We ran PBE+D4 on GaIn3AsSb3 (Pmm2, No. 25) (remark: doubtful: it includes the strain energy of another functional's geometry) and found that its formation energy from the elements is -0.04 eV/atom.
When ordered Cd0.5Zn0.5Se (P3m1, No. 156) (+0.5% uniaxial strain parallel to [0001]) is calculated with Stillinger-Weber (force field), the mean atomic volume is 25.1 Å³/atom.
We ran LDA on Li2Na2SSe (R3m, No. 160) and found that its Hill-averaged shear modulus GH is 16.09 GPa, its isotropic Young's modulus in the Voigt–Reuss–Hill (VRH) scheme is 41.94 GPa, its elastic stiffness c11 is 55.65 GPa, its elastic stiffness c12 is 24.85 GPa and its elastic stiffness c13 is 26.42 GPa.
When Ga2InSb3 (Imm2, No. 44) is calculated with PET-OMAD-S (machine-learned potential), the formation energy from the elements is -0.10 eV/atom.
When Sc2AlInN4 (Imma) is calculated with PBEsol, the mean atomic volume is 10.9 Å³/atom.
When NaCl-type HgTe is calculated with PBE, the D(E) averaged from about 0.2 eV below to about 0.2 eV above EF is 0.609 states/eV per atom and the mean magnitude of the group velocity on the Fermi surface is 7.887 10⁵ m/s.
We ran r2SCAN+rVV10 on wurtzite CdSe and found that its elastic stiffness c33 is 84.12 GPa, its elastic stiffness c44 is 12.03 GPa, its Hill-averaged Poisson ratio is 0.382, its polycrystalline longitudinal elastic wave velocity vl is 3.616 km/s, its S-wave velocity of the polycrystalline material is 1.583 km/s and its Debye temperature ΘD from the average sound velocity is 174.1 K. Experiment gives CdSe (P63mc) a C33 of 83.55 GPa (hexagonal, single crystal, 298 K), a C44 of 13 GPa (hexagonal, 298 K, ultrasound), a Poisson's ratio of 0.37, a longitudinal speed of sound of 3.86 km/s (single crystal, 300 K, piezoelectrically active mode), a transverse speed of sound of 1.54 km/s (300 K) and a Debye temperature of 181 K.
We ran PBEsol on SnZrPb2Se6 (Cm, No. 8) and found that its mean atomic volume is 31.3 Å³/atom.